According to r2SCAN+rVV10, defective WZ Ga0.75Sc0.25N ([V_cation] = 4.17% of cation sites, [V_N] = 4.17% of N sites, mutually compensating) (zero pressure, single Ga34Sc12N46 SQS realization, lowest switching path found with all atoms free to move independently, 48 f.u.) has a volume per cation at the transition state of 24.27 Å³, an axial ratio c/a at the transition state of 1.622 and a theoretical band gap (at the transition state) of 1.66 eV.

At the HSE06 on r2SCAN geometries level, an In atom (bonded to 5 O at 2.08 to 2.25 Å) in amorphous InGaZnO4 generated with a cooling rate of 270 K/ps (defect-free, melt-quenched sample 5) (remark: such values missed their lab check, which had only other elements; a learned potential made the glass) shows a C_Q(¹¹⁵In) of 259 MHz.

At the r2SCAN+rVV10 level, polar o-HfO2 with 12.5% of the cations replaced by Sc and 3.12% of the O sites left vacant as compensation (fully relaxed (zero stress), one Hf28Sc4O62 SQS realization, single ferroelectric domain, Voigt axes 1 ∥ long lattice vector and 3 ∥ P counted from fluorite) (remark: not checked against measurements) shows an elastic stiffness constant C11 of 383 GPa, an elastic stiffness constant C22 of 400 GPa, an elastic stiffness constant C33 of 398 GPa, an elastic stiffness constant C23 of 132 GPa, an elastic stiffness constant C13 of 116 GPa and an elastic stiffness constant C12 of 151 GPa.

According to r2SCAN+rVV10, the reaction Ru(EtCp)(dmpd) → C14H19Ru* + H* (by C-H scission; Ru(EtCp)(dmpd) = (2,4-dimethylpentadienyl)(ethylcyclopentadienyl)ruthenium) at a full inhibitor layer of (dimethylamino)trimethylsilane (bound by SiMe3(NMe2) → SiC5H14N* + ½ H2; 1.9 per nm²), less one molecule per cell, on clean Ru(0001) surface (surface cell area 1.57 nm²) (remark: not checked against measurements; an unconfirmed saddle) has a transition-state energy relative to the separated reactants of -1.39 eV, an activation energy from the adsorbed state of 0.05 eV and an inhibitor-induced shift in transition-state energy (inhibited minus uninhibited surface, each at its best site) of 0.27 eV.

At the r2SCAN+rVV10 level, the 180° domain wall on the (31-40) plane in wurtzite AlN (IDB* wall with one kink per 3.5 unit cells, moving by kink propagation, +1% biaxial strain in the basal plane) (remark: not checked against measurements; small changes of the gap are unreliable) shows a theoretical band gap (of a single domain, on the supercell's k-mesh) of 4.68 eV, a theoretical band gap (with the walls, on the supercell's k-mesh) of 4.56 eV, a valence band maximum relative to that of a single domain of 0.09 eV and an E_c − E_c(single domain) of -0.03 eV.

At the BEEF-vdW on rescaled rev-vdW-DF2 geometries level, one arsenic atom incorporated on the nickel sublattice of NiSi at 1.7 Å below the Ni/Si-terminated (111) face (lattice parameters b < a < c) (remark: the same calculation in rev-vdW-DF2 missed its lab check on pure metals; metastable, as the impurity lies over 1 eV lower away from the site; reference state: metastable, as a structure with a displaced host atom lies over 1 eV lower) shows an energy of segregation from the corresponding site 4.0 Å deep to this site (negative if favorable) of -0.64 eV.

At the harmonic transition-state theory on rev-vdW-DF2 level, the CH2_ads → CH_ads + H_ads step on the Ru/Si-terminated surface of CsCl-type RuSi(110) (remark: this method missed its lab check on barriers) shows a base-10 logarithm of the forward reaction rate constant in s⁻¹ at 200 °C of 11.1, a base-10 logarithm of the forward reaction rate constant in s⁻¹ at 300 °C of 11.5, a base-10 logarithm of the forward reaction rate constant in s⁻¹ at 400 °C of 11.7 and a log10 of the reverse rate coefficient in s⁻¹ per surface site at 300 °C, for unit coverages of the reacting species of 11.0.

According to DD-r2SCAN, a nitrogen–vacancy defect pair (N_O–V_O) in monoclinic zirconia (space group P2_1/c, No. 14) (most stable geometry for each charge state) (remark: not checked against measurements) has a lowest principal value of the defect elastic dipole, q = +1, Fermi energy at the valence-band maximum (expansion positive) of -3.0 eV, an intermediate principal value of the force dipole tensor (elastic dipole, positive for dilation of the crystal) in the +1 charge state, E_F at the valence band top of 2.6 eV and a largest principal value of the elastic dipole tensor in charge state +1 with the Fermi level at the VBM (positive for lattice expansion) of 3.2 eV.

According to PBE0-D3(BJ)//ωB97X-D3(BJ), the gas-phase dissociation CoCp(CO)(N2) → CoCp(N2) + CO (remark: not checked against measurements; a ground state's spin is unsure) has a BDE(0 K) of 1.17 eV.

According to scalar-relativistic r2SCAN, a neutral P atom interacting with a neutral Ag atom in vacuum (pair energy minus the sum of the isolated-atom energies, lowest state found) (remark: not checked against measurements) has a pair interaction energy at an interatomic distance of 1.2 Å of 40.37 eV, a pair interaction energy at an interatomic distance of 1.3 Å of 25.36 eV, a pair interaction energy at an interatomic distance of 1.4 Å of 15.72 eV, a pair interaction energy at an interatomic distance of 1.5 Å of 9.393 eV, a pair interaction energy at an interatomic distance of 1.6 Å of 5.198 eV and a pair interaction energy at an interatomic distance of 1.8 Å of 0.618 eV.

At the ωB97M-V/SMD//B3LYP-D4 level, the first transition state in the aqueous cleavage of the Si-O bond of SiF3-OB(OH)2 (a cluster model of borosilicate glass) by water (3 further explicit waters, in pure water, associative path; at this point: Si-O forms) shows a Si–O(leaving group) Wiberg bond index of 0.75, an IAO charge on the central Si atom of 2.11 e, a partial charge on the leaving oxygen from intrinsic atomic orbital analysis of -0.88 e and a Si-O Wiberg bond order (forming bond) of 0.15.

At the r2SCAN+rVV10 level, BF3 adsorbed on dried amorphous SiO2, with strained, exposed Si and 1.4 free OH per nm² (coverage 0.69 per nm², intact) (remark: one small patch, and a learned potential made the glass; the surface is metastable, as it has a lower form; at best metastable, as a reacted form is lower in r2SCAN+rVV10) shows a closest bonding distance of adsorbate B to surface O of 1.58 angstrom, a length of the shortest O-H···F H-bond, measured from the surface H atom to the acceptor of 1.93 angstrom and a largest change in boron-fluorine bond length on adsorption of 0.073 angstrom.

At the r2SCAN with HSE06 band edges level, P on O's site in rutile SnO2 (space group P42/mnm) (remark: a further charge may be stable; a charge may not be stable; this method missed its lab check) shows a most positive thermodynamically stable charge state of 5 e.

According to rev-vdW-DF2//r2SCAN+rVV10, the reaction HCl(g) → HCl(surface, split or whole) on rearranged, initially bare monoclinic HfO2(001) surface at an adsorbed HCl coverage of 0.9 nm⁻² (1.05 nm² supercell) (remark: not checked against measurements) has a mean reaction energy between zero coverage and this coverage of -2.63 eV.

According to DD-PBE0 on HSE06 geometries, a substitutional yttrium atom (Y_Si) in diamond cubic silicon (space group Fd-3m, No. 227) (charge 0, spin 1/2, about C1 symmetry, nucleus: Si with 3 Si at 2.30 to 2.34 Å and 1 Y at 2.70 Å, 5.12 Å from the atom with the most spin) (remark: sensitive to the k-mesh) has a spin density integrated over the atom's Voronoi cell of 0.096 electrons.

According to HSE06, Ge-doped tetragonal HfO2 (P42/nmc) with 25% of the cation sites substituted (cell and ions relaxed to zero stress, single Hf24Ge8O64 SQS cell) (remark: not checked against measurements; the tetragonal cell is distorted, and is tetragonal only on average) has a theoretical band gap (counting any defect levels) of 5.48 eV.